When ZnNi2O4 (I41/a) is calculated with LDA+U, the calculated band gap Eg is 0.00 eV.
We ran DFT (r2SCAN) on ZrTiSi4 (F222) ((010) biaxial strain, ε = -0.8%) and found that its calculated band gap Eg is 0.00 eV.
We ran DFT (PBEsol) on Mn2Fe3 (Fmmm) (ε_[010] = +1.2%, uniaxial) and found that its calculated band gap Eg is 0.00 eV.
When Fe2PtNi2 (Cm) ((001) biaxial strain, ε = +1.5%) is calculated with DFT (PBEsol), the calculated band gap Eg is 0.00 eV.